Computed values

Task: estimate the AM05+U result for NpCl3 (P63/m).
Answer: maximum local spin moment 4.042 μB

Task: estimate the HSE06 hybrid DFT result for CsNa2Cl3 (P-3m1).
Answer: calculated direct band gap 5.905 eV, harmonic mean of the directional hole effective masses 1.403 mₑ, Voigt–Reuss–Hill shear modulus 10.36 GPa, Young's modulus (Voigt–Reuss–Hill average) 26.37 GPa, C11 28.88 GPa and C12 12.49 GPa

Task: estimate the DFT-LDA result for tetragonal HfMnAg (I4mm, No. 107).
Answer: magnetic moment 0.79 μB/atom

Task: estimate the MACE-MPA-0+D3(BJ) (machine-learned potential) result for monoclinic Al₂Se₃S₂ (Cm, No. 8).
Answer: volume 23.6 Å3/atom

Q: What does DFT (PBEsol) give for LaFeN2 (P3121)?
A: The volume is 13.6 Å3/atom.

Q: What does HSE06 hybrid DFT give for LiMgPtSb (F-43m)?
A: The volume is 16.9 Å3/atom.

Q: What does r2SCAN+D3(BJ) give for orthorhombic TaMo₃S₈ (Imm2, No. 44)?
A: The electronic DOS in a window of about ±0.4 eV centered on the Fermi energy is 0.248 states/eV per atom.

Task: estimate the r2SCAN meta-GGA result for tetragonal CoNiP (P4/nmm, No. 129).
Answer: calculated energy gap 0.00 eV